First-principles data

tetragonal K5AuO2Te [No. 123], substitutional lead impurity at the gold site, 1 in 4 by BLYP → total spin magnetic moment of the cell 1.001 μB, maximum spin magnetic moment on a single atom 0.156 μB
monoclinic AlSeI [No. 12], substitutional arsenic impurity at the selenium site, 1 in 12 by r2SCAN+D3(BJ) (remark: doubtful) → total spin magnetic moment of the cell 0.333 μB, maximum spin magnetic moment on a single atom 0.058 μB
cubic Na2LiRhH6 [No. 225], substitutional magnesium impurity at the lithium site, 1 in 4 by DFT (PBEsol) (remark: doubtful) → total spin magnetic moment of the cell 0.467 μB, maximum spin magnetic moment on a single atom 0.061 μB
CsFeF3 [Pm-3m], neutral H interstitial, 35-atom cell by HISS → total spin magnetic moment of the cell 29 μB, maximum spin magnetic moment on a single atom 3.637 μB
Ruddlesden-Popper Sr2TiO4 [I4/mmm], Cu substituting for Ti, 1 in 5 by DFT (PBEsol) → total spin magnetic moment of the cell 1 μB, maximum spin magnetic moment on a single atom 0.331 μB
orthorhombic ordered Sc0.5Al0.5N [No. 26], neutral interstitial aluminum, 32-atom cell by r2SCAN meta-GGA (remark: doubtful: the moment doesn't fit the electron count, so bands are partly filled on this k-mesh) → total spin magnetic moment of the cell 0.505 μB, maximum spin magnetic moment on a single atom 0.065 μB
delafossite ScCuO2 [No. 166], substitutional iron impurity at the copper site, 1 in 7 by r2SCAN meta-GGA → total spin magnetic moment of the cell 3 μB, maximum spin magnetic moment on a single atom 2.815 μB
Cu3Au-type TiPt3, substitutional iron impurity at the platinum site, 1 in 24 by HSE03 (remark: doubtful) → total spin magnetic moment of the cell 1.322 μB
cubic Rb2NaAsF6 [No. 225], substitutional cadmium impurity at the sodium site, 1 in 4 by r2SCAN meta-GGA (remark: doubtful) → total spin magnetic moment of the cell 0.407 μB, maximum spin magnetic moment on a single atom 0.071 μB
trigonal In2GaN3 [No. 157], neutral gallium-site vacancy, 36-atom cell by r2SCAN meta-GGA (remark: doubtful: two programs disagree under PBEsol) → total spin magnetic moment of the cell 3.001 μB, maximum spin magnetic moment on a single atom 0.550 μB
Sr2SnO4 [P42/ncm], V substituting for Sn, 1 in 4 by r2SCAN+rVV10 → total spin magnetic moment of the cell 1 μB, maximum spin magnetic moment on a single atom 0.847 μB
Al7P6As [Imm2], Mg substituting for Al (site 1 of 4), 1 in 14 by DFT-LDA (remark: doubtful: the moment doesn't fit the electron count, so bands are partly filled on this k-mesh) → total spin magnetic moment of the cell 0.613 μB, maximum spin magnetic moment on a single atom 0.058 μB
triclinic CaSbO4 [No. 2], substitutional chlorine impurity at the oxygen site (site 2 of 4), 1 in 16 by DFT (PBEsol) → total spin magnetic moment of the cell 1 μB, maximum spin magnetic moment on a single atom 0.148 μB
trigonal ZrSnPtS6 [No. 156], substitutional tantalum impurity at the zirconium site, 1 in 4 by B3LYP (remark: doubtful) → total spin magnetic moment of the cell 0.500 μB, maximum spin magnetic moment on a single atom 0.158 μB
TaMn2S6, Se substituting for S (next to 2 Mn and 1 Ta) in a sheet, 1 in 18 by HSE06 hybrid DFT → total spin magnetic moment of the cell 16 μB, maximum spin magnetic moment on a single atom 3.129 μB
orthorhombic SrSnO3 [No. 74], substitutional iron impurity at the tin site, 1 in 6 by r2SCAN+rVV10 → total spin magnetic moment of the cell 4 μB, maximum spin magnetic moment on a single atom 3.425 μB